- CeP2 (P2_1/c): r2SCAN average volume per atom 21.8 Å^3/atom